DFT results

r²SCAN+rVV10 run on Pr6SiP4 (space group Cmcm, No. 63) finished: incompressibility = 71 GPa
r²SCAN+U run on Na2CoGeO4 (space group Pmn21, No. 31) finished: incompressibility = 80 GPa
DFT (r2SCAN) run on Ti4CuGa5 (space group P4/mmm, No. 123) finished: incompressibility = 128 GPa
DFT (r2SCAN) run on beta-Mg3As2 (space group P-3m1) finished: incompressibility = 59 GPa
DFT (r2SCAN) run on Pt5In (space group Cmmm) finished: incompressibility = 234 GPa
DFT (r2SCAN) run on GdMg3Ni8 (space group R3m, No. 160) finished: incompressibility = 134 GPa
DFT (r2SCAN) run on Sc2Zr4N3 (space group P42/mnm, No. 136) finished: incompressibility = 164 GPa
r²SCAN+U run on LiLa2FeO6 (space group R-3, No. 148) finished: incompressibility = 128 GPa